Calculated properties

Compound  System  Theory  Remark  Result
aluminium nitride  O-Zn pair (O_N–Zn_Al), net charge 0 e  r²SCAN  -  Al Bader charge averaged over 3 atoms located 2.4 Å from the center of the defect 2.43 e; N Bader charge averaged over 3 atoms located 2.5 Å from the center of the defect -2.23 e; Al Bader charge averaged over 2 atoms located 3.3 Å from the center of the defect 2.41 e; N Bader charge averaged over 2 atoms located 3.6 Å from the center of the defect -2.41 e; Al Bader charge averaged over 2 atoms located 3.7 Å from the center of the defect 2.41 e; N Bader charge averaged over 2 atoms located 3.9 Å from the center of the defect -2.41 e
amorphous Al₂O₃ with 7.2 F atoms/nm²  surface Al atom (bonded to F and 4 O, and to N of the adsorbate; 1.7 Å below the adsorbate-free surface's top heavy atom) beside intact adsorbed SiMe2(NMe2)2, surface coverage 0.90 nm⁻²  r²SCAN on r²SCAN+rVV10 geometries  one small patch, and a learned potential made the glass; the surface is metastable, as it has a lower form  ground-state q_Bader(Al) 2.51 e; Bader atomic charge q(Al) in the core-hole final state, hole charge counted 2.91 e